DFT results

## Sc2NbRu3 (Cmmm)
DFT (r2SCAN) results
permittivity at 633 nm (ε1): 8.7
permittivity at 633 nm (ε2): 26